Calculations on a thin film exposing the (11-20) face of Mn3N (thickness ≈ 8 Å) with PBEsol+DMFT yield a maximum long-time d-shell magnetic moment in the paramagnetic phase of 3.193 Bohr magnetons and a highest instantaneous on-site magnetic moment of the d electrons of 3.458 Bohr magnetons.
Calculations on Mo3VSeTe7 (P3m1) with PBEsol+DMFT yield a maximum long-time d-shell magnetic moment in the paramagnetic phase of 0.763 Bohr magnetons and a highest instantaneous on-site magnetic moment of the d electrons of 2.002 Bohr magnetons.
With PBEsol+DMFT, we obtain for a Ru atom occupying a Ga lattice site (RuGa) in β-GaS (sublattice concentration 1/16) a maximum long-time d-shell magnetic moment in the paramagnetic phase of 0.370 Bohr magnetons and a highest instantaneous on-site magnetic moment of the d electrons of 1.498 Bohr magnetons.
Calculations on tetragonal Mn2AlZn (P4/mmm) with PBEsol+DMFT yield a maximum long-time d-shell magnetic moment in the paramagnetic phase of 2.446 Bohr magnetons and a highest instantaneous on-site magnetic moment of the d electrons of 2.872 Bohr magnetons.
Calculations on the (001) surface of Mn5Co6Si (Immm) (17.8 Å film) with PBEsol+DMFT yield a maximum long-time d-shell magnetic moment in the paramagnetic phase of 3.691 Bohr magnetons and a highest instantaneous on-site magnetic moment of the d electrons of 3.822 Bohr magnetons.
Calculations on tetragonal Mo5B2As (I4/mcm) with PBEsol+DMFT yield a maximum long-time d-shell magnetic moment in the paramagnetic phase of 0.122 Bohr magnetons, a highest instantaneous on-site magnetic moment of the d electrons of 1.748 Bohr magnetons and a ratio of the quasiparticle effective mass to the band mass of 1.119.
With PBEsol+DMFT, we obtain for monoclinic CoPd2 (C2/m) a maximum long-time d-shell magnetic moment in the paramagnetic phase of 1.830 Bohr magnetons and a highest instantaneous on-site magnetic moment of the d electrons of 1.986 Bohr magnetons.
With PBEsol+DMFT, we obtain for a neutral Ge-on-Mn antisite in Mn2GeS4 (Fd-3m) (28-atom cell) a maximum long-time d-shell magnetic moment in the paramagnetic phase of 4.485 Bohr magnetons and a highest instantaneous on-site magnetic moment of the d electrons of 4.531 Bohr magnetons.
With PBEsol+DMFT, we obtain for neutral Ti on the Fe site (TiFe) in tetragonal Ti2MnFePt2Al2 (P-4m2) (32-atom supercell) a maximum long-time d-shell magnetic moment in the paramagnetic phase of 1.604 Bohr magnetons and a highest instantaneous on-site magnetic moment of the d electrons of 2.153 Bohr magnetons.
With PBEsol+DMFT, we obtain for tetragonal Nb2Ru (I4/mmm) a maximum long-time d-shell magnetic moment in the paramagnetic phase of 0.113 Bohr magnetons, a highest instantaneous on-site magnetic moment of the d electrons of 1.728 Bohr magnetons and a ratio of the quasiparticle effective mass to the band mass of 1.149.
Calculations on a neutral vacancy on the Ta sublattice (VTa) in hexagonal TaMo2CN2 (P-6m2) (24-atom supercell) with PBEsol+DMFT yield a maximum long-time d-shell magnetic moment in the paramagnetic phase of 0.075 Bohr magnetons and a highest instantaneous on-site magnetic moment of the d electrons of 1.704 Bohr magnetons.
Calculations on hexagonal W2Fe3Si (P6_3/mmc) with PBEsol+DMFT yield a maximum long-time d-shell magnetic moment in the paramagnetic phase of 0.770 Bohr magnetons and a highest instantaneous on-site magnetic moment of the d electrons of 1.877 Bohr magnetons.
With PBEsol+DMFT, we obtain for Mg substituting for Pt in VPt3 (Pm-3m) (16.7% Mg) a maximum long-time d-shell magnetic moment in the paramagnetic phase of 2.028 Bohr magnetons and a highest instantaneous on-site magnetic moment of the d electrons of 2.580 Bohr magnetons.
Calculations on TaCo2Al (Fm-3m) with PBEsol+DMFT yield a maximum long-time d-shell magnetic moment in the paramagnetic phase of 0.495 Bohr magnetons, a highest instantaneous on-site magnetic moment of the d electrons of 1.457 Bohr magnetons and a ratio of the quasiparticle effective mass to the band mass of 1.901.
Calculations on a rhombohedral FeCu2Al4(0001) slab (R-3m) (film thickness 13.2 Å) with PBEsol+DMFT yield a maximum long-time d-shell magnetic moment in the paramagnetic phase of 0.587 Bohr magnetons, a highest instantaneous on-site magnetic moment of the d electrons of 1.698 Bohr magnetons and a ratio of the quasiparticle effective mass to the band mass of 1.504.
Calculations on an orthorhombic VNiGe(001) slab (Pnma) (film thickness 3.5 Å) with PBEsol+DMFT yield a maximum long-time d-shell magnetic moment in the paramagnetic phase of 0.796 Bohr magnetons, a highest instantaneous on-site magnetic moment of the d electrons of 2.091 Bohr magnetons and a ratio of the quasiparticle effective mass to the band mass of 1.729.
Calculations on orthorhombic Sc2Co3Cu4 (Fmmm) with PBEsol+DMFT yield a maximum long-time d-shell magnetic moment in the paramagnetic phase of 0.621 Bohr magnetons, a highest instantaneous on-site magnetic moment of the d electrons of 1.509 Bohr magnetons and a ratio of the quasiparticle effective mass to the band mass of 1.993.
With PBEsol+DMFT, we obtain for triclinic CsMnTe2 (P-1) a maximum long-time d-shell magnetic moment in the paramagnetic phase of 4.325 Bohr magnetons and a highest instantaneous on-site magnetic moment of the d electrons of 4.407 Bohr magnetons.
Calculations on Cr3PtAu4 (Cmmm) with PBEsol+DMFT (remark: not the ground state) yield a maximum long-time d-shell magnetic moment in the paramagnetic phase of 4.431 Bohr magnetons and a highest instantaneous on-site magnetic moment of the d electrons of 4.503 Bohr magnetons.
Calculations on Ag substituting for Cu in Co4Cu (P-6m2) (12.5% Ag) with PBEsol+DMFT yield a maximum long-time d-shell magnetic moment in the paramagnetic phase of 0.818 Bohr magnetons and a highest instantaneous on-site magnetic moment of the d electrons of 1.615 Bohr magnetons.
Calculations on a trigonal MnHfSb2(10-10) slab (P-3m1) (film thickness 6.9 Å) with PBEsol+DMFT yield a maximum long-time d-shell magnetic moment in the paramagnetic phase of 3.488 Bohr magnetons and a highest instantaneous on-site magnetic moment of the d electrons of 3.640 Bohr magnetons.
With PBEsol+DMFT, we obtain for a neutral Ti-on-Ta antisite (next to 12 Co and 4 Ta) in TiTa3Co8 (P-4m2) (24-atom cell) a maximum long-time d-shell magnetic moment in the paramagnetic phase of 0.294 Bohr magnetons and a highest instantaneous on-site magnetic moment of the d electrons of 1.623 Bohr magnetons.
Calculations on orthorhombic VPt2Ni (F222) with PBEsol+DMFT yield a maximum long-time d-shell magnetic moment in the paramagnetic phase of 0.492 Bohr magnetons, a highest instantaneous on-site magnetic moment of the d electrons of 1.938 Bohr magnetons and a ratio of the quasiparticle effective mass to the band mass of 1.464.
With PBEsol+DMFT, we obtain for an Ag atom occupying an Ir lattice site (AgIr) (site 1 of 2) in tetragonal CrRuIr6 (P4/mmm) (sublattice concentration 1/24) a maximum long-time d-shell magnetic moment in the paramagnetic phase of 1.496 Bohr magnetons and a highest instantaneous on-site magnetic moment of the d electrons of 2.516 Bohr magnetons.